Computed values

[LDA] Sr2BaPbTe4 [P2/m] (remark: doubtful: it includes the strain energy of another functional's geometry): ΔHf = -1.37 eV/atom
[PET-OMat-S (machine-learned potential)] Ga2Al2N3As [Cmm2]: ΔHf = -0.52 eV/atom
[LDA] ZrNbC [R3m]: ΔHf = -0.56 eV/atom
[HSE] lithium niobate-type zinc metagermanate: ΔHf = -1.57 eV/atom
[HSE] Hf2Sb [I4/mmm] (remark: doubtful: it includes the strain energy of another functional's geometry): ΔHf = -0.48 eV/atom
[OFR2] SrScPt2Ga4 [Amm2] (remark: doubtful: it includes the strain energy of another functional's geometry): ΔHf = -0.76 eV/atom
[GGA-PBEsol] HgAl2Te4 [P-42m]: ΔHf = -0.33 eV/atom
[GGA-PBEsol] Ag4Sn2SeS3Te2 [P1]: ΔHf = -0.16 eV/atom
[r²SCAN] TaPO5 [P4/nmm]: ΔHf = -2.79 eV/atom
[PET-OMat-S (machine-learned potential)] Mn2Co3Ga [Cmmm]: ΔHf = -0.16 eV/atom
[AM05] Zr6Cr3Ir2Pt [Cmmm] (remark: doubtful: it includes the strain energy of another functional's geometry): ΔHf = -0.36 eV/atom
[r²SCAN] AgZn2InSe4 [I-42m]: ΔHf = -0.68 eV/atom
[revTPSS] Nb2MnRu [Fm-3m]: ΔHf = -0.12 eV/atom
[PET-OMAD-S (machine-learned potential)] AlInGa4P4Sb2 [P1]: ΔHf = -0.27 eV/atom
[HSE] NbMo4Pt2Rh [P-4m2]: ΔHf = -0.28 eV/atom
[GGA-PBEsol] HfTiSi4C6 [Cm]: ΔHf = -0.09 eV/atom